Computed values

PBEsol on HSE06 geometries run on gallium nitride, F_i-Mn_Ga complex, charge -1, spin 2, about Cs symmetry, nucleus: Ga with 4 N at 1.94 to 1.96 Å, 3.2 Å from the atom with the most spin (remark: the isotropic part lacks core polarization) finished: gallium-69 contact hyperfine constant = 22.6 MHz, Ga-69 dipolar hyperfine constant A_dip (A∥ = A_iso + 2A_dip) = 1.36 MHz
HSE run on β-gallium oxide, Si_Ga-Ca_Ga complex, charge +1, spin 1/2, on the Ga site with 4 O at a mean 1.84 Å and the Ga site with 6 O at a mean 2.00 Å, about C1 symmetry, nucleus: Ga with 4 O at 1.83 to 1.87 Å, 4.28 Å from the atom with the most spin (remark: the isotropic part lacks core polarization) finished: gallium-69 contact hyperfine constant = -6.56 MHz, Ga-69 dipolar hyperfine constant A_dip (A∥ = A_iso + 2A_dip) = 1.35 MHz